We ran rev-vdW-DF2 on the decomposition of chemisorbed or physisorbed SiFI₂ to surface-bound SiFI and I on Co/Si-terminated CoSi(100) (remark: not checked against measurements) and found that its reaction energy E_rxn, non-interacting separate adsorbates is 0.05 eV.

When one N2 molecule in P-doped amorphous SiO2 (PSG) with eight Si atoms for every P atom (simulation cell Si₃₂P₄O₇₄) (bottleneck geometry for a single cell: centre to nearest atom of the empty glass 1.45 Å, ring composition 9 Si and 9 O, shortest guest–glass separation N···O 2.60 Å) is calculated with r²SCAN on r²SCAN+rVV10 geometries (remark: not checked against measurements; the glass is a bond-switching model), the permeation energy barrier ΔE_perm (top of the easiest pathway through the glass, with the free gas as zero) is 1.24 eV and the diffusion barrier (highest point on the lowest-barrier path through the glass, relative to the lowest-energy site) is 1.33 eV.